Computed values

## tetragonal LaTlO2Cl2 [P4mm]
r2SCAN+rVV10 results
volume per atom: 18.2 A^3/atom

## TiV2H6 [Immm]
r2SCAN results
density: 4.27 g/cm^3
E_compound − E_competing phases: 12 meV atom⁻¹
E_coh: 3.47 eV atom⁻¹
N(E_F): 0.43 per eV per atom

## monoclinic MgNaBO3 [C2/c]
r2SCAN results
density: 2.97 g/cm^3
E_compound − E_competing phases: -5 meV atom⁻¹
E_coh: 5.54 eV atom⁻¹

## tetragonal Bi7O6S2F5 [I4mm]
r2SCAN+rVV10 results
net magnetization: 0.00 Bohr magnetons per atom

## NpRh2Si2 [Fmmm]
PBE results
formation energy: -0.62 eV atom⁻¹

## cubic PtFe4MnHf2 [Fd-3m]
r2SCAN results
density: 11.62 g/cm^3
E_compound − E_competing phases: 222 meV atom⁻¹
E_coh: 5.23 eV atom⁻¹
N(E_F): 0.92 per eV per atom

## monoclinic Ga2Fe3Li5O10 [Pm]
r2SCAN+U results
volume per atom: 10.8 A^3/atom

## orthorhombic Ta2TiB4 [Immm]
r2SCAN results
B_0: 286 GPa

## triclinic EuSiSe3 [P-1]
r2SCAN+rVV10 results
volume per atom: 27.2 A^3/atom

## hexagonal RuHf6Sb2 [P-62m]
r2SCAN results
calculated electronic band gap: 0.00 eV

## LuHf2Pt3Sn3 [I-4m2]
PBE results
volume per atom: 22.4 A^3/atom

## CoNi3Al2 [P-3m1]
r2SCAN results
modulus of rigidity (G): 66 GPa
E-modulus: 176 GPa

## orthorhombic Co2MnAs [Cmcm]
r2SCAN results
density: 7.78 g/cm^3
E_compound − E_competing phases: 44 meV atom⁻¹
E_coh: 4.09 eV atom⁻¹
N(E_F): 0.59 per eV per atom

## GdOF [Pnma]
HSE06 results
calculated minimum direct band gap: 7.01 eV
density: 8.18 g/cm^3
measured: GdOF (phase not stated): density = 7.67 g/cm³

## tetragonal RuCoP [P4/nmm]
r2SCAN results
net magnetization: 0.00 Bohr magnetons per atom

## rhombohedral Ga2Be12Ni3Nb2 [R-3m]
r2SCAN results
formation energy: -0.28 eV atom⁻¹

## cubic strontium disilicide
r2SCAN+rVV10 results
density: 3.44 g/cm^3
E_compound − E_competing phases: -36 meV atom⁻¹
E_coh: 4.30 eV atom⁻¹
N(E_F): 0.12 per eV per atom
measured: density = 3.35 g/cm³ (cubic)

## orthorhombic NiFe2Si6 [Cmmm]
PBE results
formation energy: -0.31 eV atom⁻¹

## C40 TaSi2 [P6422]
r2SCAN results
net magnetization: 0.00 Bohr magnetons per atom

## tetragonal InNaK2Br4 [P4/mmm]
r2SCAN results
volume per atom: 34.2 A^3/atom

## hexagonal Be4FeTi [P-6m2]
r2SCAN results
volume per atom: 10.3 A^3/atom

## rhombohedral Cu2Co15Th2 [R-3m]
PBE results
density: 9.86 g/cm^3
E_compound − E_competing phases: 28 meV atom⁻¹
E_coh: 5.08 eV atom⁻¹
N(E_F): 1.22 per eV per atom

## cubic InNi4Mn [F-43m], transition: Curie
PBE linear response, Monte Carlo results
T_C (linear response): 612 K

## K2NpO4 [I4/mmm]
r2SCAN results
B_0: 65 GPa